Q: What does r2SCAN give for Ru5Pt (P-62m)?
A: The shear modulus μ is 175 GPa, the Young's modulus E is 446 GPa, the Poisson's coefficient ν is 0.27, the crystal density is 14.1 g/cm3, the hydrostatic bulk modulus is 330 GPa and the Ranganathan–Ostoja-Starzewski anisotropy index is 0.22.

Q: What does r2SCAN give for tetragonal Mg8Rh (#139)?
A: The shear modulus μ is 25.9 GPa, the Young's modulus E is 65.8 GPa, the Poisson's coefficient ν is 0.27, the crystal density is 2.72 g/cm3, the hydrostatic bulk modulus is 47.0 GPa and the Ranganathan–Ostoja-Starzewski anisotropy index is 7.5.

Task: estimate the r2SCAN result for La2Mg16Pd (R3m).
Answer: shear modulus μ 25.0 GPa, Young's modulus E 62.6 GPa, Poisson's coefficient ν 0.25, crystal density 2.83 g/cm3, hydrostatic bulk modulus 41.8 GPa and Ranganathan–Ostoja-Starzewski anisotropy index 0.14

Q: What does r2SCAN give for La2Co3NiSi4 (P-4m2)?
A: The shear modulus μ is 74.8 GPa, the Young's modulus E is 184 GPa, the Poisson's coefficient ν is 0.23, the crystal density is 6.39 g/cm3, the hydrostatic bulk modulus is 114 GPa and the Ranganathan–Ostoja-Starzewski anisotropy index is 0.86.

Task: estimate the r2SCAN result for monoclinic YHf2Zr3N6 (#12).
Answer: shear modulus μ 161 GPa, Young's modulus E 398 GPa, Poisson's coefficient ν 0.23, crystal density 9.08 g/cm3, hydrostatic bulk modulus 250 GPa and Ranganathan–Ostoja-Starzewski anisotropy index 0.23

Task: estimate the r2SCAN result for monoclinic V2CoIrSi2 (#6).
Answer: shear modulus μ 98.9 GPa, Young's modulus E 257 GPa, Poisson's coefficient ν 0.30, crystal density 7.92 g/cm3, hydrostatic bulk modulus 211 GPa and Ranganathan–Ostoja-Starzewski anisotropy index 0.17

Q: What does r2SCAN give for orthorhombic Y2PdCu3 (#25)?
A: The shear modulus μ is 20.5 GPa, the Young's modulus E is 57.3 GPa, the Poisson's coefficient ν is 0.40, the crystal density is 7.03 g/cm3, the hydrostatic bulk modulus is 88.5 GPa and the Ranganathan–Ostoja-Starzewski anisotropy index is 0.96.

Task: estimate the r2SCAN+rVV10 result for monoclinic Sb2Te5 (#12).
Answer: shear modulus μ 7.4 GPa, Young's modulus E 18.0 GPa, Poisson's coefficient ν 0.21, crystal density 5.34 g/cm3, hydrostatic bulk modulus 5.7 GPa and Ranganathan–Ostoja-Starzewski anisotropy index 10

Task: estimate the r2SCAN result for cubic RhInSn (#216).
Answer: shear modulus μ 35.7 GPa, Young's modulus E 97.0 GPa, Poisson's coefficient ν 0.36, crystal density 8.87 g/cm3, hydrostatic bulk modulus 113 GPa and Ranganathan–Ostoja-Starzewski anisotropy index 0.01

Q: What does r2SCAN give for orthorhombic Ti3CrRh2 (#65)?
A: The shear modulus μ is 85.2 GPa, the Young's modulus E is 224 GPa, the Poisson's coefficient ν is 0.31, the crystal density is 7.79 g/cm3, the hydrostatic bulk modulus is 201 GPa and the Ranganathan–Ostoja-Starzewski anisotropy index is 0.34.

Task: estimate the r2SCAN+rVV10 result for tetragonal BaAg2InSe4 (#121).
Answer: shear modulus μ 18.8 GPa, Young's modulus E 49.9 GPa, Poisson's coefficient ν 0.33, crystal density 6.08 g/cm3, hydrostatic bulk modulus 44.3 GPa and Ranganathan–Ostoja-Starzewski anisotropy index 0.61

Task: estimate the r2SCAN result for CaGaN (P4/nmm).
Answer: shear modulus μ 56.9 GPa, Young's modulus E 139 GPa, Poisson's coefficient ν 0.22, crystal density 4.32 g/cm3, hydrostatic bulk modulus 82.2 GPa and Ranganathan–Ostoja-Starzewski anisotropy index 0.19
In the lab, CaGaN (phase not stated) shows a density of 4.29 g/cm³ (tetragonal).

Task: estimate the r2SCAN result for LaZnGe (P63/mmc).
Answer: shear modulus μ 50.6 GPa, Young's modulus E 124 GPa, Poisson's coefficient ν 0.22, crystal density 6.62 g/cm3, hydrostatic bulk modulus 74.0 GPa and Ranganathan–Ostoja-Starzewski anisotropy index 0.62

Q: What does r2SCAN give for trigonal BiInV2O8 (#164)?
A: The shear modulus μ is 27.9 GPa, the Young's modulus E is 77.0 GPa, the Poisson's coefficient ν is 0.38, the crystal density is 5.08 g/cm3, the hydrostatic bulk modulus is 105 GPa and the Ranganathan–Ostoja-Starzewski anisotropy index is 0.87.

Q: What does r2SCAN give for tetragonal Pt9GaAl2 (#123)?
A: The shear modulus μ is 93.8 GPa, the Young's modulus E is 250 GPa, the Poisson's coefficient ν is 0.33, the crystal density is 17.6 g/cm3, the hydrostatic bulk modulus is 245 GPa and the Ranganathan–Ostoja-Starzewski anisotropy index is 0.24.

Task: estimate the r2SCAN+rVV10 result for tetragonal La4NiBi2 (#139).
Answer: shear modulus μ 23.2 GPa, Young's modulus E 60.3 GPa, Poisson's coefficient ν 0.30, crystal density 7.52 g/cm3, hydrostatic bulk modulus 48.9 GPa and Ranganathan–Ostoja-Starzewski anisotropy index 0.26